{"formula": "NaCrO2", "sg": "C2/m", "case": "+3% biaxial strain in the (001) plane, other dimensions held", "xc": "PET-OMat-S (machine-learned potential)", "E_strained − E_unstrained [meV/atom]": 20.18, "mean in-plane stress (negative in compression) [GPa]": 9.406}